Calculated properties

* BiCuBa in P63/mmc: r2SCAN+rVV10 ħω_p 0.49 eV, Fermi-surface rms average of vF 2.89 ×10⁵ m/s, ρλ 712 ×10⁻¹⁶ Ω m², plasma frequency along the direction where it is lowest 0.28 eV, maximum Drude plasma frequency 0.57 eV, figure of merit ρλ along the optimal transport axis 572 ×10⁻¹⁶ Ω m²
* PtMgGe in F-43m: DFT (r2SCAN) g(EF) 0.43 per eV per atom
* RhCoZrHf in F-43m: DFT (r2SCAN) g(EF) 0.66 per eV per atom
* ZrH2P2O6 in P-3m1: r2SCAN+rVV10 mean Zr Bader volume 10.0 Å³, mean H Bader volume 9.3 Å³, mean P Bader volume 3.6 Å³, mean O Bader volume 16.7 Å³
* Sc4RuPt3 in I4/mmm: DFT (r2SCAN) Sc 3d partial density of states at the Fermi level per eV per Sc atom 0.35, Ru 4d partial density of states at the Fermi level per eV per Ru atom 0.32, Pt 5d partial density of states at the Fermi level per eV per Pt atom 0.21
* SnSc2K2Se6 in C2/m: r2SCAN+rVV10 effective hole mass parallel to b 0.51 m_0, hole eff. mass (a direction) 0.75 m_0, effective hole mass along the ab-plane normal 20 m_0
* NH4FePO4·H2O in Pc: r2SCAN+U+rVV10 elastic tensor component C11 93.7 GPa, elastic tensor component C12 31.9 GPa, elastic tensor component C13 40.8 GPa, elastic tensor component C22 67.3 GPa, elastic tensor component C23 45.5 GPa, elastic tensor component C33 114 GPa
* PdFeOTe in P4/nmm: DFT (r2SCAN) minimum Fe–O interatomic distance 2.02 Å, minimum Fe–Pd interatomic distance 2.62 Å, minimum Pd–Te interatomic distance 2.73 Å
* Pu3BiNa4S8 in R-3m: DFT (r2SCAN) m*_DOS (electrons) 15 m_0, 300 K effective density of conduction-band states NC 1.4e+21 cm^-3, energy separation to the next conduction band of the same spin 0.00 eV, energy of the opposite-spin conduction band minimum above the CBM 0.62 eV, hole DOS effective mass 23 m_0, effective density of states in the valence band at room temperature 2.8e+21 cm^-3
* GdLi4SbO6 in C2: r2SCAN shifted to the HSE06 gap n(589 nm) nearly ⊥ ab 1.81, refractive index n at 5° from [100] (λ = 589 nm) 1.85, refractive index nb at 589 nm 1.87
* La2NHTe in I-4m2: DFT (r2SCAN) CBM effective mass 0.57 m_0
* Pb6BAs5O20 in P-4: DFT (r2SCAN) occupation n_6s per Pb atom 1.9, VBM-referenced center of mass of the occupied Pb 6s partial DOS -5.08 eV, occupation n_6p per Pb atom 0.8, VBM-referenced center of mass of the occupied Pb 6p partial DOS -3.18 eV, occupation n_2p per B atom 1.0, VBM-referenced center of mass of the occupied B 2p partial DOS -6.67 eV
* Zn2SiAs3 in Imm2: DFT (r2SCAN) normalized first moment of the occupied As 4p projected density of states about EF -2.79 eV
* Zn6PtRh5 in Cmmm: DFT (r2SCAN) shear elastic modulus 83.5 GPa, Young's modulus (Y) 219 GPa, Poisson's ratio σ 0.31, mass per unit volume 11.4 g/cm³, bulk modulus B 197 GPa, elastic anisotropy (universal index) 0.66
* Zn3SrAs3 in P63/m: r2SCAN+rVV10 Re(ε) at 633 nm 4.7, absorptive part ε2 of the complex permittivity for 633 nm light 1.9
* MoTaHfO6 in P-31c: r2SCAN+U cell volume per atom 12.1 Å³/atom
* RhZnCuF6 in P42nm: DFT (r2SCAN) electron effective mass in the ab plane 1.5 m_0, me* along c 35 m_0
* Al6Au2Pt in Immm: DFT (r2SCAN) g(EF) 0.32 per eV per atom
* C4H8AgNO4S2 in P21/c: hybrid DFT (HSE06) calculated minimum direct energy gap 3.85 eV, calculated electronic band gap Eg with SOC included 3.81 eV
* RuCo5 in Cm, 99Ru Mössbauer spectrum: DFT (r2SCAN) Ru isomer shift δ (vs. Ru metal) 0.06 mm/s, nuclear quadrupole coupling constant of ruthenium 0.37 mm/s, EFG tensor eigenvalue Vzz for Ru 4.77 ×10²¹ V/m², asymmetry parameter η of the Ru EFG tensor 0.34
* Mn2AgSe4 in Fd-3m: DFT (r2SCAN) elastic tensor component C11 75.4 GPa, elastic tensor component C12 59.5 GPa, elastic tensor component C44 21.9 GPa
* KMg4Sb3 in P4/mmm: r2SCAN+rVV10 shifted to the HSE06 gap calculated absorption edge offset above Eg 0.65 eV, lowest photon energy with direct absorption coefficient α_dir ≥ 10 μm⁻¹ 2.66 eV, direct contribution to the absorption coefficient at 589 nm 0.86 per μm, ideal solar conversion efficiency of a 0.5 micron thick PV cell without phonon-assisted absorption 12.9 %
* SnAgZrMg in Pmmm: DFT (r2SCAN) occupation n_5p per Sn atom 3.3, normalized first moment of the occupied Sn 5p projected density of states about EF -3.14 eV
* MoNbZr2C4 in R3m: DFT (r2SCAN) average net Bader charge per Zr atom 1.99 e, average net Bader charge per Nb atom 1.88 e, average net Bader charge per Mo atom 1.48 e, average net Bader charge per C atom -1.83 e